{"compound": "a 5-layer stack of MoS2 in AbA BcB CaC BcB CbC stacking", "system": "sites lettered from the bottom, anions in capitals", "method": "rev-vdW-DF2 with spin-orbit coupling", "remark": "not checked against measurements", "vacuum-aligned CBM at fractional position 0.53 along Γ→K (top-side vacuum reference) [eV]": -4.587, "layer-projected weight of the conduction band minimum (CBM) on layer 1 from the bottom [%]": 17, "layer-projected weight of the conduction band minimum (CBM) on layer 2 from the bottom [%]": 26, "layer-projected weight of the conduction band minimum (CBM) on layer 3 from the bottom [%]": 22, "layer-projected weight of the conduction band minimum (CBM) on layer 4 from the bottom [%]": 26, "layer-projected weight of the conduction band minimum (CBM) on layer 5 from the bottom [%]": 10}
{"compound": "gas-phase reaction MoF5(NEt2) → MoF5 + NEt2", "method": "a collision-limit estimate on PBE0-D3(BJ)", "remark": "not checked against measurements", "common logarithm of an upper bound on the high-pressure-limit rate constant in s⁻¹ at 200 °C": -0.7, "common logarithm of an upper bound on the high-pressure-limit rate constant in s⁻¹ at 300 °C": 3.0, "common logarithm of an upper bound on the high-pressure-limit rate constant in s⁻¹ at 400 °C": 5.5}
{"compound": "an extra Li atom in densified amorphous SiO2", "system": "mean over cells' lowest sites", "method": "r2SCAN+rVV10 on r2SCAN geometries", "remark": "not checked against measurements; the glass is a bond-switching model; charge or spin leaves the guest in some cells", "(+1/0) level relative to the valence band maximum [eV]": 5.29}
{"compound": "wurtzite AlN", "space_group": "P63mc", "system": "complex formed by a H interstitial defect and substitutional Sc on the Al site, charge +1, Cs symmetry, local vibrational mode: the 3rd highest of 3, a bend or wag of H across its bond to N", "method": "RPBE at r2SCAN's lattice", "mode frequency (harmonic) [1/cm]": 947}
{"compound": "Mo(NH3)(ads) on β-Mo2N(001) (Mo/N-term.)", "method": "rev-vdW-DF2", "Bader net charge Q_ads [e]": 0.20, "adsorption-induced work function change at a coverage of one adsorbate per 1.08 nm² [eV]": -1.25, "harmonic ν_max of the adsorbate [1/cm]": 3433}
{"compound": "gas-phase dissociation SiCpH3 → SiCpH2 + H", "method": "ωB97M-V//ωB97X-D3(BJ)", "remark": "not checked against measurements", "bond dissociation energy at 0 K [eV]": 3.92}
{"compound": "NiI adsorbed on Ni-terminated δ-Ni2Si(100) (axes b < a < c)", "method": "optB88-vdW//rev-vdW-DF2", "remark": "the same calculation in rev-vdW-DF2 missed its lab check", "formation energy relative to Ni(s), HI(g) and H2(g) [eV]": -2.12}
{"compound": "an O vacancy with added 2 H near the interface of amorphous Al2O3 on amorphous In3GaZn2O8", "system": "0.4 Å into the amorphous Al2O3 from interface 1", "method": "hybrid DFT (HSE06)", "remark": "one site in one model; a lower structure may be missing; the passivant doesn't stay bonded at the defect; not checked against measurements", "total binding energy with respect to 2 isolated H atoms (positive = stable), Fermi level at the a-In3GaZn2O8 valence band edge [eV]": 9.70, "energy released on binding 2 free H atoms, for EF at mid-gap of amorphous In3GaZn2O8 [eV]": 7.44, "−ΔE for the capture of 2 free H atoms, EF at the CBM of a-In3GaZn2O8 [eV]": 5.17}
{"compound": "clean Cu(111) surface", "system": "reaction [C4H9S]* + Zr(NMe2)4 → NMe2* + [C4H9S]Zr(NMe2)3 (Zr(NMe2)4 = tetrakis(dimethylamido)zirconium) at a full inhibitor layer of butanethiol (bound by BuSH → C4H9S* + ½ H2; 6.1 per nm²), less one molecule per cell,, 1.48 nm² cell", "method": "rev-vdW-DF2//r2SCAN+rVV10", "remark": "not checked against measurements; a higher saddle may lie on the way; a surface atom is drawn up, over an unknown barrier; an inhibitor lifts off the surface, over an unknown barrier; from a constrained structure, not a true saddle; the true top may be higher", "TS energy relative to separated reactants [eV]": 2.16, "barrier height measured from the adsorbed state [eV]": 2.70}
{"compound": "an isolated pair of neutral Si and Se atoms", "system": "lowest electronic state found, head-on collision, by centre-of-mass energy", "method": "scalar-relativistic MP2", "remark": "not checked against measurements", "turning-point distance for a collision energy of 1000 eV [Å]": 0.4944, "turning-point distance for a collision energy of 3000 eV [Å]": 0.3249}
{"compound": "HfO2 in the centrosymmetric orthorhombic Pbcn structure with yttrium and titanium substituting for 6.25% and 3.12% of the cations, respectively, and charge-balancing vacancies at 1.56% of the oxygen positions", "system": "stress-free, one quasi-random Hf29Y2TiO63 cell", "method": "r2SCAN+rVV10", "ECN of O": 2.9, "average bond length of O [Å]": 2.077}
{"compound": "amorphous indium gallium zinc oxide with an atomic ratio of In:Ga:Zn = 1:1:2", "system": "O atom (bonded to 1 In, 1 Ga and 2 Zn; to 1 In, 1 Ga and 1 Zn without the defect; 2.85 Å from the defect) at an O vacancy (charge 0; the missing O was bonded to 2 Ga and 1 Zn; nearest metals Ga at 1.4 Å, Ga at 1.4 Å, Zn at 2.1 Å, In at 3.1 Å and Zn at 3.2 Å)", "method": "DFT (r2SCAN)", "remark": "not checked against measurements; a learned potential made the glass; with the core hole its sign may differ", "O 1s BE shift (initial state only) vs. mean O BE of the defect-free film [eV]": 0.06, "initial-state O 1s core-level shift (CLS) from the same atom's binding energy in the pristine structure [eV]": 0.25}
{"compound": "gas-phase reaction ZrI4 + H2S → ZrI3(SH) + HI", "method": "r2SCAN-D4//PBE0-D3(BJ)", "remark": "not checked against measurements; the barrier from the reactants' complex may be much higher", "HTS − ΣH(separated reactants) at 298 K, one step [kJ mol⁻¹]": 52.1}
{"compound": "amorphous HfO2 with 6.7 OH per 100 Å² of surface", "system": "HfCl4 adsorbed on a full inhibitor layer of hexanethiol (bound by HexSH + OH* → C6H13S* + H2O; 4.2 per nm²), less one molecule per cell,, 1.19 nm² cell, gas at 10 Pa", "method": "transition-state theory on optB88-vdW//r2SCAN+rVV10", "remark": "not checked against measurements; one patch of a glass that a learned potential made; with estimated vibrations", "log₁₀ of the equilibrium fractional surface coverage of the undissociated molecule at 250 °C, reactions excluded": 0.0}
{"compound": "gas-phase silylation Ti(N(CH3)2)3Cp + Si2H6 → Ti(N(CH3)2)2(SiH3)Cp + SiH3N(CH3)2", "method": "PBE0-D3(BJ)//ωB97X-D3(BJ)", "remark": "not checked against measurements", "ΔH‡(298 K) relative to separated reactants on the singlet surface [kJ mol⁻¹]": 112.0}
{"compound": "beta-WB", "system": "axes c < a < b", "method": "r2SCAN + Boltzmann transport with electron-phonon scattering", "remark": "this method missed its lab check", "a-axis phonon-limited resistivity at 295 K [micro-ohm cm]": 16.3, "electrical resistivity due to phonon scattering at 295 K, current along b [micro-ohm cm]": 12.2, "ρph along the c axis at 295 K [micro-ohm cm]": 11.2, "electron-phonon resistivity ρe-ph at 295 K (inverse of the orientationally averaged conductivity) [micro-ohm cm]": 12.9, "electron mean free path at 295 K, ρλ/ρph [nm]": 5.61}